When the (11-22) surface of Nb2PdAl3 [P63/mmc] is calculated with r2SCAN, the E_vac − E_F is 4.3 eV. When Heusler Co₂MnSb(331) is calculated with r2SCAN, the E_vac − E_F is 4.2 eV. When the (310) surface of Sc3GaC [Pm-3m] is calculated with r2SCAN, the E_vac − E_F is 3.1 eV. When Cr3Si-type Ti₃Pt(211) is calculated with r2SCAN, the E_vac − E_F is 3.7 eV. We ran r2SCAN+rVV10 on the (20-21) face of kotulskite (PdTe) and found that its E_vac − E_F is 4.9 eV. We ran r2SCAN on orthorhombic Hf₃BeN(023) [Cmcm] and found that its E_vac − E_F is 4.1 eV. We ran r2SCAN on rhombohedral Hf₃O(11-23) [R-3c] and found that its E_vac − E_F is 3.9 eV. We ran r2SCAN on the (311) surface of ZrW2 [Fd-3m] and found that its E_vac − E_F is 3.9 eV.